We ran MACE-MPA-0 (machine-learned potential) on Rh3Pd2Ni2 (space group R3m) and found that its elastic constant C44 is 83.35 GPa.

When indium aluminum arsenide (In2AlAs3) (space group P3m1, #156) is calculated with PET-OMat-S (machine-learned potential), the elastic constant C44 is 25.87 GPa, the Poisson's ratio (Hill average) is 0.271, the Vickers hardness (empirical estimate) is 4.361 GPa, the longitudinal speed of sound in a polycrystal is 4.354 km/s, the transverse speed of sound in a polycrystal is 2.442 km/s and the elastic Debye temperature is 268.0 K.